crystal & space group & case & functional & E$_{surf}$ [J/m2] \\
\hline
Ti5Nb3SnO & C2221 & (031) surface & DFT (PBEsol) & 2.16 \\